Relaxed structures from a DFT study of an O dangling bond (backed by one Si) near the interface of SiO2 on Si0.5Ge0.5(001) strained to Si

They can include metastable forms and reference structures, such as a clean host or a free molecule. Learned potentials proposed many of the starting structures, and made any amorphous part.

A reaction's end (Ge44H6O69Si89), relaxed in r2SCAN:
208
Lattice="10.8886 0 0 0 10.8886 0 0.5626 0.159 30.5215" pbc="T T T"
O 2.867 8.154 0.136
O 8.382 2.664 0.254
Si 4.401 4.143 0.631
Si 1.695 7.08 0.589
Si 3.939 9.316 0.627
Si 1.321 1.236 0.709
Si 9.142 9.1 0.745
Si 7.286 1.538 0.764
Si 9.45 3.779 0.841
Si 7.503 7.346 0.758
Si 2.803 5.391 1.869
Ge 5.624 8.225 1.943
Ge 5.724 2.796 2.049
Si 8.314 5.493 1.996
Ge 0.142 8.227 1.964
Si 2.815 10.874 2.004
Si 8.283 10.816 2.118
Ge 0.109 2.63 2.177
Ge 4.208 6.761 3.307
Ge 4.221 1.385 3.36
Si 1.537 4.08 3.397
Ge 9.716 6.788 3.429
Si 1.493 9.549 3.431
Si 7.024 4.157 3.474
Si 6.882 9.549 3.485
Ge 9.623 1.261 3.56
Si 2.88 8.172 4.743
Si 2.892 2.762 4.791
Ge 5.559 5.431 4.833
Si 8.309 8.189 4.795
Si 8.325 2.761 4.856
Ge 0.175 5.394 4.853
Ge 0.149 10.806 4.931
Ge 5.535 10.895 4.872
Ge 1.553 1.38 6.226
Ge 6.967 1.392 6.249
Si 4.198 4.082 6.239
Ge 1.573 6.814 6.216
Ge 6.978 6.822 6.224
Si 4.158 9.508 6.22
Si 9.668 4.064 6.26
Si 9.615 9.482 6.274
Si 2.873 5.421 7.644
Si 8.304 5.406 7.622
Ge 0.153 8.167 7.644
Ge 5.581 8.212 7.635
Si 2.843 10.851 7.629
Si 8.293 10.864 7.646
Ge 0.164 2.741 7.668
Ge 5.589 2.771 7.659
Ge 4.184 1.356 9.018
Ge 9.653 6.765 9.034
Si 1.514 9.527 9.05
Ge 9.638 1.347 9.068
Si 1.551 4.081 9.057
Si 6.988 4.095 9.062
Ge 4.208 6.807 9.062
Si 6.952 9.547 9.056
Si 2.892 2.744 10.449
Si 8.304 8.169 10.397
Si 8.31 2.755 10.474
Ge 5.607 5.418 10.476
Ge 11.037 5.382 10.457
Si 2.859 8.208 10.454
Ge 11.028 10.842 10.48
Ge 5.556 10.891 10.451
Ge 1.544 6.78 11.848
Si 9.599 9.48 11.821
Ge 1.565 1.358 11.858
Ge 6.918 1.404 11.878
Si 4.226 4.071 11.871
Si 9.667 4.066 11.887
Ge 7.011 6.816 11.872
Si 4.174 9.571 11.86
Ge 10.963 8.117 13.213
Ge 5.591 8.246 13.204
Si 8.223 10.805 13.177
Ge 11.074 2.728 13.269
Si 2.914 5.413 13.258
Si 8.346 5.416 13.29
Si 2.869 10.889 13.326
Ge 5.566 2.795 13.378
Ge 9.607 1.247 14.506
Ge 4.274 6.85 14.628
Si 1.462 9.443 14.559
Si 1.597 4.077 14.658
Si 7.025 4.149 14.747
Si 6.918 9.54 14.677
Ge 4.177 1.395 14.828
Ge 9.647 6.779 14.765
Si 10.939 10.72 15.864
Si 8.379 2.658 15.97
Si 2.808 8.168 15.97
Ge 11.133 5.385 16.098
Ge 5.823 5.711 16.125
Si 8.272 8.237 16.085
Si 3.029 2.995 16.223
Ge 5.621 10.887 16.185
O 1.087 0.889 16.569
Si 10.085 3.606 17.251
Si 7.322 1.165 17.427
Si 4.241 4.6 17.362
Si 1.837 6.579 17.397
Si 3.981 9.6 17.366
Si 9.446 9.752 17.375
Si 0.81 1.999 17.718
O 2.304 2.652 17.713
Ge 6.953 7.183 17.78
O 3.076 5.633 17.913
O 8.419 10.928 17.921
H 3.065 10.552 18.055
O 5.025 3.971 18.644
H 9.658 3.996 18.606
O 6.821 2.008 18.734
O 1.124 7.209 18.72
O 10.007 8.96 18.703
Si 5.347 8.553 18.895
O 11.23 1.192 19.042
Si 6.336 3.405 19.393
O 7.559 4.479 19.427
O 9.611 6.412 19.472
Si 10.652 7.668 19.451
Si 8.028 6.03 19.659
O 5.947 9.849 19.734
O 4.771 7.524 20.047
Si 10.945 1.231 20.629
O 5.87 3.11 20.897
O 11.062 8.134 20.945
O 9.354 1.175 20.993
O 0.692 2.605 21.161
O 7.762 6.334 21.247
Si 5.658 10.408 21.233
O 4.668 0.792 21.298
O 0.725 10.775 21.255
O 3.279 2.976 21.519
Si 4.735 2.347 21.75
Si 4.58 7.669 21.655
O 7.06 10.891 21.848
O 1.605 4.971 21.902
Si 10.956 9.437 21.898
O 3.054 7.273 22.01
Si 8.616 0.255 22.118
Si 1.798 3.351 22.063
O 4.954 9.198 22.062
O 9.376 9.714 22.151
O 5.537 6.669 22.481
Si 7.036 6.111 22.685
Si 2.345 6.072 22.829
O 7.015 4.55 23.142
O 5.228 2.53 23.284
O 0.81 9.159 23.296
O 8.756 0.976 23.55
O 1.53 2.827 23.566
O 3.489 5.241 23.618
O 1.355 6.684 23.943
O 7.723 6.966 23.879
Si 6.229 3.504 24.111
H 1.987 3.231 24.311
Si 0.683 8.055 24.466
O 10.035 7.744 24.766
Si 8.113 1.211 25.005
O 7.229 2.566 24.964
O 5.366 4.376 25.17
Si 3.939 5.12 25.155
Si 8.599 7.216 25.216
O 7.212 10.802 25.422
O 2.772 4.201 25.817
O 4.051 6.578 25.83
O 1.377 8.603 25.801
O 9.345 1.435 26.027
O 8.739 5.81 26.026
O 7.972 8.363 26.183
O 5.454 8.833 26.202
Si 6.899 9.556 26.42
H 2.828 10.602 26.359
O 0.787 2.679 26.664
Si 4.563 7.668 26.915
Si 2.159 9.435 26.943
Si 10.182 2.232 27.149
Si 2.062 3.56 27.119
O 9.388 3.61 27.494
Si 8.995 5.189 27.5
O 3.276 8.41 27.563
O 3.151 2.616 27.847
O 5.313 4.165 27.922
O 6.932 10.174 27.924
O 5.439 6.846 28.014
O 1.651 4.773 28.093
O 1.11 9.95 28.067
O 10.212 6.036 28.19
O 5.415 1.461 28.251
O 7.63 5.356 28.345
O 10.374 1.187 28.38
Si 4.601 2.829 28.524
Si 6.044 5.459 28.599
Si 6.18 0.235 28.998
Si 0.605 5.534 29.057
Si 11.036 10.763 29.081
O 9.92 9.747 29.689
O 1.423 6.728 29.78
H 7.761 7.28 29.849
O 5.112 10.22 29.819
O 7.267 0.914 29.976
O 4.452 3.13 30.11
O 10.926 4.472 30.123
H 2.452 2.293 30.228
O 5.764 5.394 30.202
O 0.963 0.326 30.397

A reaction's end (Ge44H6O69Si89), relaxed in r2SCAN:
208
Lattice="10.8886 0 0 0 10.8886 0 0.5626 0.159 30.5215" pbc="T T T"
O 2.866 8.164 0.138
O 8.366 2.674 0.278
Si 4.403 4.141 0.604
Si 1.695 7.085 0.581
Si 3.941 9.323 0.622
Si 1.322 1.243 0.695
Si 7.282 1.54 0.79
Si 7.502 7.35 0.771
Si 9.144 9.104 0.751
Si 9.417 3.797 0.877
Si 2.804 5.389 1.854
Ge 5.62 8.232 1.947
Si 8.288 5.501 2.033
Ge 0.141 8.225 1.967
Si 2.812 10.883 1.999
Ge 5.709 2.803 2.052
Si 8.285 10.818 2.131
Ge 0.102 2.631 2.169
Ge 4.201 6.761 3.303
Ge 4.214 1.389 3.364
Si 1.534 4.081 3.387
Ge 9.712 6.795 3.44
Si 1.49 9.554 3.427
Si 6.999 4.159 3.493
Si 6.879 9.551 3.492
Ge 9.624 1.267 3.566
Si 2.874 8.174 4.74
Si 2.883 2.766 4.791
Ge 5.541 5.437 4.845
Si 8.305 8.193 4.804
Si 8.317 2.764 4.861
Ge 0.173 5.392 4.851
Ge 0.147 10.807 4.933
Ge 5.53 10.899 4.874
Ge 1.547 1.382 6.228
Si 4.184 4.083 6.246
Ge 1.567 6.816 6.215
Ge 6.97 6.824 6.228
Si 4.152 9.509 6.22
Ge 6.96 1.393 6.253
Si 9.663 4.067 6.26
Si 9.61 9.487 6.279
Si 2.862 5.423 7.65
Si 8.298 5.407 7.623
Ge 0.147 8.168 7.645
Ge 5.574 8.214 7.637
Si 2.837 10.853 7.63
Ge 0.157 2.742 7.669
Ge 5.581 2.773 7.661
Si 8.287 10.866 7.651
Ge 4.177 1.357 9.02
Ge 9.645 6.767 9.036
Ge 9.632 1.349 9.071
Si 1.542 4.081 9.061
Si 6.981 4.095 9.064
Ge 4.202 6.809 9.063
Si 1.508 9.528 9.05
Si 6.945 9.548 9.059
Si 8.296 8.169 10.401
Si 2.884 2.744 10.452
Si 8.302 2.755 10.476
Ge 5.6 5.419 10.476
Ge 11.027 5.382 10.459
Si 2.852 8.209 10.455
Ge 11.022 10.842 10.481
Ge 5.548 10.892 10.453
Ge 1.537 6.779 11.847
Si 9.593 9.481 11.822
Ge 1.558 1.356 11.861
Ge 6.91 1.403 11.878
Si 4.219 4.072 11.872
Si 9.658 4.067 11.888
Ge 7.002 6.815 11.876
Si 4.167 9.571 11.861
Ge 10.956 8.114 13.212
Ge 5.581 8.247 13.208
Si 8.214 10.805 13.178
Ge 11.064 2.729 13.268
Si 2.906 5.414 13.259
Si 8.336 5.414 13.293
Si 2.863 10.886 13.328
Ge 5.559 2.795 13.377
Ge 9.597 1.251 14.505
Ge 4.261 6.852 14.634
Si 1.455 9.438 14.559
Si 1.589 4.075 14.656
Si 6.911 9.54 14.679
Ge 4.172 1.393 14.827
Si 7.016 4.146 14.751
Ge 9.639 6.779 14.763
Si 10.934 10.725 15.853
Si 8.369 2.655 15.977
Si 2.797 8.169 15.984
Ge 11.124 5.383 16.096
Ge 5.814 5.712 16.126
Si 8.266 8.235 16.084
Si 3.021 2.991 16.218
Ge 5.618 10.889 16.187
O 1.087 0.89 16.556
Si 10.08 3.601 17.252
Si 7.319 1.159 17.438
Si 4.237 4.591 17.357
Si 1.831 6.566 17.402
Si 3.978 9.606 17.368
Si 9.447 9.753 17.363
Si 0.806 1.992 17.712
O 2.298 2.652 17.713
Ge 6.95 7.178 17.779
O 3.063 5.612 17.931
O 8.418 10.919 17.926
H 3.065 10.553 18.068
O 5.018 3.959 18.638
H 9.66 3.991 18.611
O 6.817 1.998 18.747
O 10.037 8.949 18.675
O 1.129 7.137 18.768
Si 5.348 8.553 18.886
O 11.223 1.177 19.027
Si 6.325 3.397 19.4
O 7.549 4.473 19.427
Si 10.646 7.662 19.449
O 9.606 6.406 19.478
Si 8.018 6.023 19.664
O 5.964 9.838 19.727
O 4.756 7.529 20.038
Si 10.968 1.232 20.621
H 1.722 5.254 20.848
O 5.847 3.12 20.899
O 11.063 8.128 20.942
O 9.381 1.19 20.998
O 0.757 2.601 21.121
Si 5.684 10.408 21.224
O 0.743 10.768 21.243
O 4.683 0.779 21.286
O 7.77 6.323 21.253
O 3.28 2.938 21.582
Si 4.605 7.675 21.648
Si 4.748 2.325 21.775
O 1.69 5.01 21.786
O 7.085 10.902 21.823
Si 10.965 9.439 21.894
O 3.066 7.288 22.006
Si 8.635 0.269 22.119
O 4.992 9.193 22.061
O 9.389 9.723 22.142
Si 1.801 3.185 22.227
O 5.537 6.647 22.456
Si 7.037 6.095 22.691
Si 2.398 6.113 22.884
O 7.021 4.537 23.143
O 5.295 2.475 23.289
O 0.819 9.149 23.289
O 8.764 0.98 23.55
O 3.511 5.251 23.616
O 1.498 3.106 23.713
O 1.313 6.666 23.905
O 7.7 6.965 23.883
Si 6.252 3.484 24.124
Si 0.661 8.048 24.46
O 10.013 7.744 24.736
Si 8.15 1.219 25.018
O 7.27 2.577 24.987
O 5.364 4.346 25.162
Si 3.963 5.139 25.166
Si 8.587 7.208 25.216
O 7.251 10.811 25.441
O 4.174 6.646 25.72
O 1.369 8.561 25.795
O 9.393 1.427 26.023
O 2.805 4.393 25.961
O 8.739 5.8 26.015
O 7.977 8.355 26.19
O 5.471 8.892 26.242
H 2.822 10.564 26.341
Si 6.933 9.572 26.443
O 0.819 2.684 26.688
Si 4.599 7.678 26.89
Si 2.159 9.4 26.936
Si 10.221 2.233 27.145
Si 2.092 3.567 27.126
O 9.396 3.597 27.492
Si 9.023 5.178 27.487
O 3.278 8.367 27.537
O 3.207 2.595 27.788
O 5.38 4.147 27.91
O 5.457 6.831 27.986
O 6.994 10.175 27.952
O 10.264 6.022 28.136
O 1.109 9.915 28.06
O 5.459 1.451 28.247
O 1.671 4.672 28.23
O 10.392 1.177 28.378
O 7.671 5.376 28.353
Si 4.637 2.821 28.493
Si 6.078 5.455 28.585
Si 6.207 0.229 29.008
Si 0.611 5.529 29.074
Si 11.049 10.751 29.073
O 9.929 9.747 29.698
O 1.424 6.745 29.772
O 5.124 10.211 29.811
H 7.769 7.271 29.863
O 7.271 0.903 30.011
O 4.463 3.13 30.081
H 2.453 2.31 30.221
O 10.854 4.555 30.176
O 5.776 5.395 30.188
O 0.995 0.311 30.381

A reaction's end (Ge44H6O69Si89), relaxed in HSE06:
208
Lattice="10.8886 0 0 0 10.8886 0 0.5626 0.159 30.5215" pbc="T T T"
O 2.876 8.148 0.155
O 8.38 2.665 0.275
Si 4.409 4.152 0.636
Si 1.705 7.074 0.602
Si 3.944 9.309 0.643
Si 1.329 1.219 0.714
Si 7.287 1.536 0.775
Si 7.517 7.343 0.781
Si 9.153 9.102 0.757
Si 9.45 3.776 0.858
Si 2.816 5.394 1.882
Si 8.318 5.488 2.016
Ge 0.147 8.222 1.974
Ge 5.633 8.22 1.956
Si 2.81 10.857 2.018
Ge 5.721 2.792 2.056
Si 8.285 10.814 2.125
Ge 0.119 2.622 2.18
Ge 4.215 6.761 3.32
Ge 4.218 1.38 3.365
Si 1.546 4.077 3.399
Ge 9.72 6.786 3.44
Si 1.495 9.539 3.446
Si 7.023 4.152 3.483
Si 6.888 9.548 3.493
Ge 9.628 1.259 3.565
Si 2.894 2.76 4.795
Ge 5.562 5.428 4.842
Si 2.884 8.168 4.754
Si 8.313 8.189 4.8
Si 8.327 2.759 4.859
Ge 0.182 5.388 4.856
Ge 0.149 10.801 4.937
Ge 5.536 10.893 4.875
Ge 1.555 1.377 6.229
Si 4.198 4.078 6.244
Ge 1.577 6.808 6.222
Ge 6.982 6.82 6.229
Si 4.16 9.506 6.224
Ge 6.969 1.389 6.251
Si 9.669 4.062 6.26
Si 9.614 9.479 6.28
Si 2.876 5.415 7.649
Si 8.308 5.402 7.621
Ge 0.155 8.163 7.643
Ge 5.582 8.21 7.636
Si 2.845 10.848 7.63
Si 8.294 10.86 7.648
Ge 0.164 2.738 7.668
Ge 5.591 2.769 7.659
Ge 4.186 1.354 9.016
Ge 9.654 6.762 9.033
Si 1.516 9.524 9.047
Ge 9.637 1.346 9.068
Si 1.553 4.077 9.057
Si 6.992 4.092 9.059
Ge 4.209 6.806 9.063
Si 6.954 9.545 9.055
Si 2.892 2.742 10.444
Si 8.304 8.167 10.392
Ge 5.558 10.889 10.449
Si 8.308 2.753 10.472
Ge 5.61 5.415 10.47
Ge 11.039 5.381 10.455
Si 2.857 8.208 10.451
Ge 11.029 10.839 10.475
Ge 1.544 6.78 11.848
Si 9.599 9.478 11.813
Ge 1.567 1.354 11.851
Ge 6.918 1.403 11.878
Si 4.225 4.069 11.862
Si 9.665 4.066 11.88
Ge 7.011 6.814 11.867
Si 4.17 9.572 11.854
Si 2.918 5.41 13.248
Ge 10.96 8.119 13.209
Ge 5.586 8.245 13.193
Si 8.224 10.798 13.169
Ge 11.073 2.726 13.255
Si 8.345 5.414 13.281
Si 2.869 10.886 13.32
Ge 5.56 2.794 13.372
Ge 9.611 1.245 14.494
Si 1.597 4.074 14.64
Ge 4.271 6.849 14.62
Si 1.464 9.445 14.556
Si 7.021 4.149 14.735
Si 6.914 9.537 14.664
Ge 4.171 1.392 14.823
Ge 9.64 6.779 14.755
Si 8.376 2.656 15.946
Si 10.936 10.719 15.857
Si 2.807 8.165 15.964
Ge 11.134 5.383 16.072
Ge 5.822 5.712 16.115
Si 8.255 8.23 16.074
Si 3.016 2.993 16.211
Ge 5.62 10.882 16.173
O 1.073 0.872 16.591
Si 10.078 3.608 17.22
Si 4.233 4.597 17.345
Si 7.322 1.167 17.407
Si 1.833 6.573 17.382
Si 3.984 9.595 17.359
Si 9.433 9.746 17.35
Si 0.799 2.006 17.714
O 2.29 2.656 17.695
Ge 6.945 7.179 17.779
O 3.072 5.631 17.894
O 8.417 10.929 17.893
H 3.068 10.549 18.041
O 5.025 3.968 18.62
H 9.641 4.016 18.566
O 6.821 2.016 18.706
O 1.109 7.198 18.697
O 9.998 8.947 18.666
Si 5.341 8.554 18.898
O 11.215 1.237 19.054
Si 6.33 3.403 19.375
O 7.552 4.476 19.421
Si 10.644 7.668 19.43
O 9.604 6.415 19.473
Si 8.025 6.024 19.659
O 5.936 9.849 19.733
O 4.768 7.532 20.053
Si 10.936 1.254 20.639
O 5.854 3.103 20.872
O 11.063 8.155 20.911
O 9.349 1.195 21.01
O 0.683 2.619 21.186
O 7.762 6.319 21.246
Si 5.653 10.411 21.23
O 0.716 10.791 21.244
O 4.66 0.79 21.292
O 3.27 2.972 21.522
Si 4.728 2.344 21.737
Si 4.586 7.676 21.66
O 7.056 10.896 21.835
O 1.611 4.975 21.921
Si 10.948 9.448 21.871
O 3.065 7.272 22.016
Si 8.609 0.255 22.114
Si 1.799 3.356 22.078
O 4.951 9.206 22.063
O 9.368 9.717 22.119
O 5.554 6.692 22.486
Si 7.044 6.114 22.688
Si 2.347 6.083 22.839
O 6.998 4.558 23.148
O 5.23 2.528 23.264
O 0.792 9.166 23.271
O 8.748 0.945 23.559
O 1.54 2.83 23.579
O 3.486 5.257 23.635
O 1.353 6.706 23.939
O 7.751 6.956 23.876
Si 6.219 3.499 24.103
H 1.984 3.243 24.324
Si 0.683 8.079 24.455
O 10.043 7.767 24.784
O 7.224 2.56 24.944
Si 8.108 1.209 25.007
O 5.347 4.346 25.171
Si 3.936 5.116 25.167
Si 8.61 7.226 25.219
O 7.205 10.811 25.446
O 2.759 4.212 25.828
O 4.072 6.567 25.843
O 1.396 8.648 25.768
O 9.341 1.452 26.021
O 8.76 5.828 26.036
O 7.965 8.371 26.175
O 5.453 8.831 26.223
Si 6.894 9.559 26.433
H 2.849 10.62 26.393
O 0.79 2.675 26.678
Si 4.563 7.663 26.927
Si 2.164 9.445 26.941
Si 10.181 2.234 27.148
Si 2.061 3.561 27.129
O 9.394 3.616 27.493
Si 9.005 5.195 27.505
O 3.265 8.401 27.554
O 3.161 2.628 27.848
O 5.334 4.161 27.933
O 6.922 10.175 27.938
O 5.431 6.842 28.03
O 1.645 4.761 28.112
O 1.099 9.943 28.056
O 10.22 6.032 28.206
O 5.41 1.463 28.281
O 7.636 5.369 28.339
O 10.364 1.175 28.367
Si 4.605 2.838 28.535
Si 6.053 5.46 28.606
Si 6.179 0.236 29.016
Si 0.607 5.529 29.075
Si 11.034 10.759 29.074
O 9.929 9.746 29.702
O 1.435 6.711 29.799
O 5.118 10.222 29.845
H 7.784 7.264 29.874
O 7.268 0.913 29.989
O 4.439 3.156 30.113
O 10.919 4.479 30.144
O 5.782 5.391 30.209
H 2.5 2.268 30.252
O 0.971 0.334 30.377

A reaction's end (Ge44H6O69Si89), relaxed in HSE06:
208
Lattice="10.8886 0 0 0 10.8886 0 0.5626 0.159 30.5215" pbc="T T T"
O 2.876 8.159 0.156
O 8.364 2.676 0.301
Si 4.411 4.15 0.605
Si 1.706 7.08 0.592
Si 3.947 9.318 0.638
Si 1.331 1.228 0.701
Si 7.284 1.539 0.801
Si 7.516 7.348 0.794
Si 9.155 9.106 0.761
Si 9.412 3.798 0.899
Si 2.819 5.394 1.865
Ge 0.146 8.219 1.975
Ge 5.628 8.228 1.959
Si 2.808 10.867 2.014
Ge 5.705 2.8 2.057
Si 8.288 5.499 2.058
Si 8.289 10.816 2.138
Ge 0.112 2.626 2.17
Ge 4.207 6.762 3.315
Ge 4.21 1.384 3.368
Si 1.544 4.079 3.388
Si 1.491 9.544 3.442
Si 6.994 4.154 3.503
Ge 9.716 6.794 3.451
Si 6.886 9.55 3.499
Ge 9.629 1.267 3.57
Si 2.878 8.171 4.75
Si 2.885 2.765 4.795
Si 8.308 8.193 4.81
Si 8.318 2.762 4.862
Ge 0.181 5.387 4.853
Ge 5.54 5.434 4.855
Ge 0.146 10.803 4.939
Ge 5.531 10.897 4.876
Ge 1.549 1.38 6.231
Ge 1.571 6.81 6.221
Ge 6.974 6.822 6.232
Si 4.154 9.508 6.223
Ge 6.963 1.39 6.255
Si 4.182 4.081 6.252
Si 9.664 4.065 6.26
Si 9.608 9.486 6.284
Si 8.301 5.404 7.622
Ge 0.148 8.165 7.643
Ge 5.575 8.213 7.638
Si 2.839 10.849 7.63
Ge 0.156 2.74 7.668
Ge 5.582 2.772 7.66
Si 2.864 5.418 7.655
Si 8.287 10.863 7.653
Ge 4.178 1.356 9.018
Ge 9.646 6.765 9.034
Si 1.509 9.525 9.046
Ge 9.63 1.349 9.07
Si 1.541 4.077 9.06
Si 6.984 4.093 9.06
Ge 4.202 6.808 9.064
Si 6.946 9.547 9.059
Si 2.883 2.743 10.447
Si 8.295 8.168 10.396
Si 8.3 2.754 10.473
Ge 5.603 5.417 10.471
Ge 11.028 5.382 10.456
Si 2.849 8.209 10.452
Ge 11.022 10.839 10.475
Ge 5.55 10.891 10.45
Ge 1.537 6.78 11.846
Si 9.592 9.479 11.814
Ge 1.559 1.352 11.853
Ge 6.91 1.402 11.878
Si 4.218 4.071 11.863
Si 9.655 4.067 11.88
Ge 7.002 6.814 11.87
Si 4.162 9.572 11.854
Si 2.909 5.412 13.249
Ge 10.953 8.117 13.208
Ge 5.575 8.245 13.196
Si 8.216 10.799 13.17
Ge 11.063 2.728 13.253
Si 8.334 5.411 13.284
Si 2.861 10.883 13.322
Ge 5.552 2.793 13.371
Ge 9.6 1.249 14.493
Si 1.588 4.073 14.638
Ge 4.258 6.851 14.626
Si 1.456 9.441 14.556
Si 7.011 4.146 14.737
Si 6.906 9.537 14.665
Ge 4.166 1.39 14.821
Ge 9.632 6.779 14.752
Si 10.93 10.723 15.847
Si 8.364 2.653 15.953
Si 2.795 8.167 15.977
Ge 11.124 5.381 16.07
Ge 5.813 5.712 16.115
Si 8.248 8.228 16.072
Si 3.008 2.991 16.204
Ge 5.615 10.884 16.174
O 1.073 0.87 16.584
Si 10.073 3.604 17.22
Si 4.228 4.588 17.34
Si 9.432 9.746 17.338
Si 7.318 1.16 17.416
Si 1.825 6.56 17.386
Si 3.98 9.6 17.362
Si 0.795 2.001 17.707
O 2.283 2.659 17.692
Ge 6.943 7.171 17.778
O 3.059 5.611 17.909
O 8.416 10.921 17.897
H 3.069 10.549 18.057
O 5.019 3.956 18.613
H 9.643 4.01 18.57
O 10.024 8.935 18.639
O 6.816 2.005 18.718
O 1.111 7.129 18.743
Si 5.343 8.55 18.887
O 11.211 1.231 19.045
Si 6.32 3.395 19.379
O 7.543 4.469 19.417
Si 10.636 7.662 19.427
O 9.597 6.409 19.481
Si 8.014 6.015 19.664
O 5.956 9.833 19.724
O 4.755 7.533 20.043
Si 10.958 1.256 20.636
O 5.834 3.112 20.873
H 1.68 5.248 20.883
O 11.062 8.149 20.908
O 9.374 1.208 21.015
O 0.744 2.612 21.163
Si 5.678 10.408 21.217
O 0.733 10.783 21.231
O 4.677 0.777 21.271
O 7.765 6.302 21.253
O 3.274 2.933 21.577
Si 4.608 7.681 21.651
Si 4.743 2.321 21.757
O 1.691 5.006 21.818
O 7.079 10.902 21.811
Si 10.957 9.45 21.868
O 3.074 7.283 22.008
Si 8.626 0.268 22.115
O 4.982 9.202 22.058
O 9.381 9.725 22.112
Si 1.811 3.181 22.25
O 5.552 6.673 22.466
Si 7.041 6.097 22.696
Si 2.4 6.124 22.895
O 6.994 4.546 23.157
O 5.296 2.467 23.266
O 0.803 9.157 23.263
O 8.753 0.951 23.556
O 3.506 5.265 23.635
O 1.539 3.079 23.736
O 1.315 6.692 23.905
O 7.733 6.955 23.877
Si 6.233 3.473 24.119
Si 0.664 8.076 24.451
O 10.025 7.767 24.756
Si 8.145 1.217 25.02
O 7.261 2.569 24.969
O 5.329 4.3 25.166
Si 3.956 5.135 25.181
Si 8.6 7.217 25.219
O 7.248 10.819 25.465
O 4.21 6.634 25.729
O 1.391 8.614 25.762
O 9.39 1.446 26.012
O 2.78 4.434 25.989
O 8.761 5.817 26.022
O 7.972 8.362 26.181
O 5.472 8.891 26.262
H 2.852 10.584 26.38
Si 6.931 9.575 26.457
O 0.825 2.681 26.697
Si 4.605 7.672 26.9
Si 2.17 9.412 26.935
Si 10.223 2.235 27.141
Si 2.091 3.569 27.139
O 9.405 3.603 27.489
Si 9.038 5.185 27.489
O 3.271 8.353 27.524
O 3.227 2.607 27.774
O 5.409 4.145 27.918
O 5.455 6.828 28.002
O 6.986 10.175 27.966
O 10.282 6.018 28.141
O 1.107 9.908 28.054
O 5.458 1.454 28.274
O 1.662 4.639 28.27
O 7.684 5.392 28.348
O 10.387 1.164 28.36
Si 4.646 2.831 28.497
Si 6.094 5.457 28.592
Si 6.208 0.23 29.025
Si 0.614 5.522 29.094
Si 11.051 10.748 29.065
O 9.941 9.748 29.709
O 1.441 6.729 29.787
O 5.131 10.216 29.837
H 7.791 7.255 29.888
O 7.275 0.903 30.023
O 4.451 3.158 30.077
H 2.504 2.287 30.248
O 10.832 4.581 30.203
O 5.798 5.392 30.194
O 1.002 0.323 30.362
